First-principles data

Q: What does r2SCAN+U give for Cu2ScCrO4 (P-3m1, No. 164)?
A: The average on-site force constant of Cu is 171 N/m, the average on-site force constant of Sc is 283 N/m, the average on-site force constant of Cr is 316 N/m and the average on-site force constant of O is 239 N/m.

Q: What does r2SCAN give for CaAs2 (P21/m)?
A: The average on-site force constant of Ca is 70 N/m and the average on-site force constant of As is 109 N/m.

Q: What does r2SCAN give for NaBa4B3N6 (Im-3m, No. 229)?
A: The average on-site force constant of Na is 44 N/m, the average on-site force constant of Ba is 80 N/m, the average on-site force constant of B is 549 N/m and the average on-site force constant of N is 311 N/m.

Q: What does r2SCAN give for Ca3(SeO4)(TeO3)2 (P21, No. 4)?
A: The average on-site force constant of Ca is 123 N/m, the average on-site force constant of Te is 530 N/m, the average on-site force constant of Se is 934 N/m and the average on-site force constant of O is 231 N/m.

Q: What does r2SCAN give for BaCa2V2O8 (R-3, No. 148)?
A: The average on-site force constant of Ba is 107 N/m, the average on-site force constant of Ca is 105 N/m, the average on-site force constant of V is 808 N/m and the average on-site force constant of O is 226 N/m.

Task: estimate the r2SCAN result for cementite-type Pd3Si.
Answer: average on-site force constant of Pd 135 N/m and average on-site force constant of Si 171 N/m

Q: What does r2SCAN give for PdP2O6 (Pmna)?
A: The average on-site force constant of Pd is 352 N/m, the average on-site force constant of P is 992 N/m and the average on-site force constant of O is 401 N/m.

Task: estimate the r2SCAN+rVV10 result for Sr2CaS3 (Immm, No. 71).
Answer: average on-site force constant of Sr 96 N/m, average on-site force constant of Ca 75 N/m and average on-site force constant of S 86 N/m